Simulation summary

[GLLB-SC] chalcopyrite SnZnP2: computed E_g (direct) = 1.675 eV; vs expt.: band gap = 1.45 eV (chalcopyrite)
[HSE06@PBE] ordered ZnSe0.5Te0.5 in P3m1, (11-20)-oriented surface, thickness t = 8.4 Å: computed E_g (direct) = 2.618 eV; vs expt.: bulk ZnSe0.5Te0.5 (alloy, F-43m): band gap = 2.12 eV
[DFT-HSE06] AlGaInAs3 in Imm2, (100)-oriented surface, thickness t = 4.2 Å: computed E_g (direct) = 2.157 eV
[rev-vdW-DF2] ordered SnS1.5Se0.5 in P21/m, two-dimensional structure, 2-layer: computed E_g (direct) = 0.856 eV
[DFT-PBEsol] ordered Mg0.5Zn0.5Te in R3m: computed E_g (direct) = 1.318 eV
[HSE06@PBE] In2S3 in R-3c: computed E_g (direct) = 1.346 eV; vs expt.: In2S3 (β, I41/amd): smallest direct gap = 2.0 eV (300 K, optical)
[HSE06@PBE] rock salt LiBr in Fm-3m, (001)-oriented surface, thickness t = 8.3 Å: computed E_g (direct) = 6.022 eV; vs expt.: bulk LiBr (rock salt, Fm-3m): band gap = 7.6 eV (mostly low-temperature values)
[DFT-PBE] chalcopyrite GaAgS2, (110)-oriented surface, thickness t = 8.2 Å: computed E_g (direct) = 1.712 eV; vs expt.: bulk GaAgS2 (chalcopyrite, I-42d): band gap = 2.55 eV